DFT results

crystal	system	functional	remark	core-level Ga 2p binding-energy shift (relative to its element's mean in the defect-free film) [eV]
a-InGaZnO4 cooled at a rate of 3 × 10¹² K/s	Ga atom (with a share of the trapped electrons; neighbours O at 1.86, 1.88 and 2.18 Å; nearest metal Zn at 2.44 Å; 1.67 Å from the defect) at an O vacancy holding one H (charge -1; as H on metal; the missing O was bonded to 1 In, 1 Ga and 2 Zn; nearest metals Ga at 1.7 Å, Zn at 1.9 Å, In at 2.4 Å, Zn at 2.5 Å and Ga at 3.5 Å)	HSE06 ΔSCF on r2SCAN geometries	not checked against measurements; a learned potential made the glass; it may ionize in a larger cell; metals trap two of the electrons, and in HSE06 such forms are almost never as stable as charge +1; without the cell's charged background, about 0.2 eV higher per unit of positive charge	-0.98